We ran r²SCAN on an In atom (bonded to 4 O at 1.99 to 2.14 Å) in a-InGaZnO₄ at a low density of 5.24 g/cm³ (undefected host, quenched structure no. 3) (remark: such values missed their lab check, which had only other elements; a learned potential made the glass) and found that its ¹¹⁵In quadrupole coupling C_Q (eQV_zz/h) is -297 MHz and its electric field gradient asymmetry parameter is 0.89.